Computed values

4H-SiC (space group P63mc), Mg-F pair (Mg_{Si}–F_{i}), 4H polytype, charge +1, spin 1, on the quasi-cubic site of Si, about Cs symmetry, nucleus: Mg with 1 F at 1.78 Å, 4 C at 2.03 to 2.23 Å and 3 Si at 2.55 to 2.58 Å, part of the defect, 2.12 Å from the atom with the most spin by PBEsol on HSE06 geometries -> C_Q(²⁵Mg) 3.63 MHz, spin density integrated over the atom's Voronoi cell 0.080 electrons
the reaction SiH3CH3* → CH3* + SiH3* on Co/Si-terminated CoSi(100) precovered with 1.3 iPr-amd per nm², 1.56 nm² cell, iPr-amd: N,N'-diisopropylacetamidinate by harmonic transition-state theory on RPBE//rev-vdW-DF2 (remark: the barrier may be too high, as the path starts above the reactants' lowest state) -> 300 °C reverse rate constant per site at unit coverages, log10(k/s⁻¹) 1.5, base-10 logarithm of the reaction probability per incident gas molecule at 300 °C, if not blocked by the layer -15.1
polar orthorhombic (Pca21) HfO2 with Y on 12.5% of the cation sites and compensating vacancies on 3.12% of the O sites, (001) film at +2% biaxial strain, one quasi-random Hf28Y4O62 cell, single domain, axis 1 the long one and 3 along the polarization as counted from fluorite by PBEsol (remark: not checked against measurements) -> elastic modulus C11 224 GPa, elastic modulus C22 323 GPa, elastic modulus C33 331 GPa, elastic modulus C23 100 GPa, elastic modulus C13 71 GPa, elastic modulus C12 64 GPa
In at the coincidence interface of Ir(111) with Ti-terminated TiN(111), substituting on the most open Ir site, one solute atom per 1.02 nm², matched at 16:13 surface cells, rotated by 13.9°, TiN strained by 0.8% and 0.8% by r2SCAN (remark: not checked against measurements; an idealized interface, with no sites tried inside the TiN) -> segregation energy ΔE_seg from a bulk Ir substitutional site (negative if bound) 0.27 eV
Hf_Ni defect 5.0 Å beneath the Ni/Si-terminated (010) surface of NiSi, axes b < a < c by BEEF-vdW on rescaled rev-vdW-DF2 geometries (remark: the same calculation in rev-vdW-DF2 missed its lab check on pure metals) -> E_f(Hf_Ni) vs. solid Hf and FM bulk Ni 2.07 eV
bare Ag(111), ordered monolayer of the alkyne C14H26 (R-C≡CH → RCC* + ½ H2, R = dodecyl), 3.97 molecules per nm², 2 per cell by optB88-vdW on rev-vdW-DF2 geometries (remark: not checked against measurements) -> ΔE_rxn per molecule (vs uncoated surface + gas, negative if favourable) -1.37 eV
polar orthorhombic HfO2 (space group Pca2_1) with 6.25% of the cations replaced by La and 6.25% by Ta, clamped to the polar phase's (001) plane at 0% biaxial strain, in its own lowest orientation, one quasi-random Hf28La2Ta2O64 cell by LDA (remark: not checked against measurements) -> film energy relative to the polar orthorhombic phase (Pca2_1) film 0.0 meV per formula unit
hydroxylated hexagonal La2O3(0001) surface at a coverage of 10.0 OH nm⁻², reacted SiCl4 (split into Cl3Si (on O) and Cl (on La)), coverage 0.83 per nm² by r²SCAN on r²SCAN+rVV10 geometries (remark: one of several forms of this termination; the surface is metastable, as it has a lower form; other products may be lower) -> ΔE_vac (adsorbate-covered minus adsorbate-free surface) 1.56 eV
anatase TiO2 (I41/amd) with F on 3.12% of the O sites (1.8×10²¹ cm⁻³), periodic array of neutral dopants, at the undoped r2SCAN lattice, no spin-orbit coupling by HSE06 on r²SCAN geometries (remark: not checked against measurements) -> VBM energy of the doped crystal relative to the pristine VBM, after alignment at the host cores -0.103 eV, spectral weight retained by the valence band edge 95 %, F character at the top of the valence band 0.1 %, ΔE_C on doping (host-core aligned) -0.108 eV, unfolded weight at the conduction band edge E_c 98 %, fluorine character of the conduction band edge 0.0 %
AlN(10-10), with one NH2 on each top Al and one H on each top N, reaction N-AlMeCl* + H → N-AlMe* + HCl (ligand's removal by a hydrogen atom; following N-H* + AlMe2Cl → N-AlMeCl* + CH4; the grafted Al is bonded to one N and one NH2 of the surface), 0.93 nm² cell by r²SCAN+rVV10 (remark: not checked against measurements; includes a rearrangement after desorption) -> energy required to desorb the gaseous product -0.29 eV
AlOs (space group Pm-3m), In diffusing by the vacancy mechanism, on Os's site, paired with a vacancy of Os by optB86b-vdW on r²SCAN geometries (remark: not checked against measurements; an upper bound; activation energies built on it missed their lab check) -> E_m (3D) 2.95 eV, peak energy of the highest impurity–vacancy exchange step, measured from the most strongly bound impurity–vacancy pair 2.04 eV
gas-phase reaction Y(OMe)3 + NH3 → Y(NH2)(OMe)2 + MeOH by PBE0-D3(BJ) (remark: not checked against measurements) -> reaction entropy at 298 K and 1 bar 11 J/(mol K)
gas-phase ligand-exchange reaction CuI + BCl3 → CuCl + BCl2I by collision-limit rate theory on ωB97M-V//ωB97X-D3(BJ) (remark: not checked against measurements; no saddle was found, and the real rate may be far lower) -> log₁₀ of the upper-bound fraction of reactive collisions at 100 °C (infinite-pressure limit) -9.4, log₁₀ of the upper-bound fraction of reactive collisions at 200 °C (infinite-pressure limit) -7.3, log₁₀ of the upper-bound fraction of reactive collisions at 300 °C (infinite-pressure limit) -5.9, log₁₀ of the upper-bound fraction of reactive collisions at 400 °C (infinite-pressure limit) -4.9
beta-Ga2O3 (space group C2/m), Ca-In pair (CaGa–InGa), charge +1, spin 1, on the Ga site with 6 O at a mean 2.00 Å and the Ga site with 6 O at a mean 2.00 Å, about C1 symmetry, nucleus: Ga with 4 O at 1.80 to 1.90 Å, 3.88 Å from the atom with the most spin by PBEsol on HSE06 geometries (remark: the isotropic part lacks core polarization) -> ⁶⁹Ga isotropic hyperfine coupling -30.2 MHz, Ga-69 dipolar hyperfine constant A_dip (A∥ = A_iso + 2A_dip) 0.82 MHz
Mn replacing Si at the Σ5 (310) symmetric tilt boundary about [001] in fluorite-structured NiSi2, one solute atom per 0.92 nm² by PBEsol (remark: not checked against measurements; may depend strongly on the coverage; the fracture surfaces are metastable; the cut leaves faces that lie above the crystal's plain ones) -> Rice-Wang change in work of separation per solute atom, solute at its most stable site on either fracture surface (negative if embrittling) 0.13 eV
substrate-free 1L 1T-HfSe2 containing an intralayer H interstitial by rev-vdW-DF2 (remark: a shallow level, mostly set by the cell's size; depends on the cell's size; the same atoms are lower as another defect; such values missed their lab check) -> (0/−) thermodynamic transition level above the valence band edge 0.17 eV, (0/−) thermodynamic transition level below the conduction band edge 0.40 eV, (0/-1) charge transition level relative to the vacuum level -5.52 eV